Calculated properties

[LAK on r2SCAN geometries] melt-quenched amorphous InGaZnO4 (quench rate 270 K/ps), O atom (bonded to 2 Ga and 2 Zn; 3.95 Å from the defect) at interstitial H (charge -1; as a hydroxyl; nearest metals Ga at 2.2 Å, Ga at 2.3 Å, Ga at 2.6 Å, Zn at 2.7 Å and Ga at 2.8 Å) (remark: such values missed their lab check; a learned potential made the glass; metals trap two of the electrons, and in HSE06 such forms are almost never as stable as charge +1; includes a lasting rearrangement of the glass): quadrupole coupling C_Q of ¹⁷O = 2.52 MHz